Computed values

Within PBE+D3(BJ), a sheet of SbAsP2 [P1] (1 layer) is found to have an average distance from each atom to its closest neighbor of 2.424 Å, a geometric thickness (center to center of the outermost atoms) of 2.788 Å, a unit-cell edge length a of 3.732 Å and a lattice constant b of 4.169 Å. An ultrathin sheet of Hf1 Se2 Te2 Zr1 [Pm] (1 layer) was studied in PBE+D3(BJ), where its average distance from each atom to its closest neighbor equals 2.737 Å, its geometric thickness (center to center of the outermost atoms) equals 3.393 Å, its unit-cell edge length a equals 3.821 Å and its lattice constant b equals 6.608 Å. The (010) surface of NiTi [P21/m] (8.0 Å film) was studied in PBEsol, where its average distance from each atom to its closest neighbor equals 2.420 Å, its film thickness t from the outermost nuclear positions equals 5.835 Å and its min. internuclear distance equals 2.406 Å. A thin (11-20)-oriented layer of Bi1 In2 Sb1 (about 7 Å thick ({110} on the underlying cubic axes), with P for the outermost Bi) was studied in PBE, where its average distance from each atom to its closest neighbor equals 2.748 Å, its geometric thickness (center to center of the outermost atoms) equals 5.149 Å and its shortest interatomic distance between a substituted site and the remainder of the film equals 2.619 Å. The (10-10) surface of C2 Ta1 V1 [R-3m] (4.4 Å film) was studied in PBEsol, where its average distance from each atom to its closest neighbor equals 2.020 Å, its film thickness t from the outermost nuclear positions equals 4.081 Å and its min. internuclear distance equals 1.933 Å. Within PBE, the (10-10) surface of wurtzite CdS (10.9 Å film) is found to have an average distance from each atom to its closest neighbor of 2.501 Å, a film thickness t from the outermost nuclear positions of 8.878 Å and a min. internuclear distance of 2.430 Å. Within PBE, a thin (110)-oriented layer of I1 Li1 (about 11 Å thick, with Br for the outermost I) is found to have an average distance from each atom to its closest neighbor of 2.747 Å, a geometric thickness (center to center of the outermost atoms) of 8.204 Å and a shortest interatomic distance between a substituted site and the remainder of the film of 2.650 Å. A sheet of Mg3BrCl5 was studied in PBEsol, where its average distance from each atom to its closest neighbor equals 2.513 Å, its geometric thickness (center to center of the outermost atoms) equals 2.932 Å, its unit-cell edge length a equals 6.315 Å, its average distance between Cl and its 3 nearest neighbours equals 2.501 Å and its average distance between Br and its 3 nearest neighbours equals 2.646 Å. The (11-20) surface of ordered NiS0.5Se0.5 [P-6m2] (5.3 Å film) was studied in PBEsol, where its average distance from each atom to its closest neighbor equals 2.255 Å, its film thickness t from the outermost nuclear positions equals 3.672 Å and its min. internuclear distance equals 2.215 Å. Within PBE, the (10-10) surface of hexagonal YPdAl (6.2 Å film) is found to have an average distance from each atom to its closest neighbor of 2.711 Å, a film thickness t from the outermost nuclear positions of 4.825 Å and a min. internuclear distance of 2.622 Å. Within PBE, the (110) surface of PtPdSi [F-43m] (6.1 Å film) is found to have an average distance from each atom to its closest neighbor of 2.429 Å, a film thickness t from the outermost nuclear positions of 3.990 Å and a min. internuclear distance of 2.410 Å. The (010) surface of ordered Hf0.5Ti0.5Ge [Amm2] (7.7 Å film) was studied in PBE, where its average distance from each atom to its closest neighbor equals 2.687 Å, its film thickness t from the outermost nuclear positions equals 6.077 Å and its min. internuclear distance equals 2.635 Å. Within PBEsol, the (11-20) surface of RuIrSi4 [R-3m] (5.7 Å film) is found to have an average distance from each atom to its closest neighbor of 2.403 Å, a film thickness t from the outermost nuclear positions of 3.870 Å and a min. internuclear distance of 2.386 Å. A thin (001)-oriented layer of P1 Sn1 Sr1 (about 9 Å thick (on the ordered crystal's own axes), with In for the outermost Sn) was studied in PBEsol, where its average distance from each atom to its closest neighbor equals 2.696 Å, its geometric thickness (center to center of the outermost atoms) equals 8.355 Å and its shortest interatomic distance between a substituted site and the remainder of the film equals 2.512 Å. The (11-20) surface of Al5 Ni2 [R-3m] (4.3 Å film) was studied in PBE, where its average distance from each atom to its closest neighbor equals 2.491 Å, its film thickness t from the outermost nuclear positions equals 2.947 Å and its min. internuclear distance equals 2.396 Å. Within PBEsol, the (11-20) surface of ScGaN2 [P3m1] (8.4 Å film) is found to have an average distance from each atom to its closest neighbor of 1.943 Å, a film thickness t from the outermost nuclear positions of 6.922 Å and a min. internuclear distance of 1.856 Å. Within PBE, the (11-20) surface of Al1 Cu1 Ni1 [P3m1] (4.0 Å film) is found to have an average distance from each atom to its closest neighbor of 2.434 Å, a film thickness t from the outermost nuclear positions of 2.940 Å and a min. internuclear distance of 2.373 Å. An ultrathin sheet of Nb1 S2 [R-3m] (3 layers) was studied in PBE+D3(BJ), where its average distance from each atom to its closest neighbor equals 2.468 Å, its geometric thickness (center to center of the outermost atoms) equals 15.02 Å and its mean spacing of neighbouring layers equals 5.954 Å. The (11-20) surface of ordered CdS0.8Se0.2 [R3m] (6.2 Å film) was studied in r²SCAN, where its average distance from each atom to its closest neighbor equals 2.499 Å, its film thickness t from the outermost nuclear positions equals 4.731 Å and its min. internuclear distance equals 2.461 Å. Within PBEsol, the (010) surface of O5 Ta2 [Pmmn] (6.5 Å film) is found to have an average distance from each atom to its closest neighbor of 1.927 Å, a film thickness t from the outermost nuclear positions of 4.529 Å and a min. internuclear distance of 1.878 Å. The (11-20) surface of Be1 Cd1 Hg1 Se3 [P3m1] (8.1 Å film) was studied in r²SCAN, where its average distance from each atom to its closest neighbor equals 2.407 Å, its film thickness t from the outermost nuclear positions equals 7.084 Å and its min. internuclear distance equals 2.162 Å. The (010) surface of C2 Ca1 Mg1 N4 [C2/m] (8.6 Å film) was studied in PBEsol, where its average distance from each atom to its closest neighbor equals 1.487 Å, its film thickness t from the outermost nuclear positions equals 7.021 Å and its min. internuclear distance equals 1.228 Å. The (11-20) surface of Mo1 N1 W1 [R3m] (5.7 Å film) was studied in PBEsol, where its average distance from each atom to its closest neighbor equals 2.009 Å, its film thickness t from the outermost nuclear positions equals 4.409 Å and its min. internuclear distance equals 1.952 Å. A (010) film of LiBC5 (about 12 Å thick ({10-10} on the underlying hexagonal axes), with Ge for the outermost C) was studied in PBE, where its average distance from each atom to its closest neighbor equals 1.607 Å, its geometric thickness (center to center of the outermost atoms) equals 12.31 Å and its shortest interatomic distance between a substituted site and the remainder of the film equals 1.803 Å.